crystal  space group  case  functional  volume [Å³ per atom]
monoclinic CSi$_7$  Pm, #6  -4.5% uniaxial strain along [100]  GFN1-xTB (tight binding)  18.5
rhombohedral AuGaNCl  R3m, #160  -  vdW-DF  16.9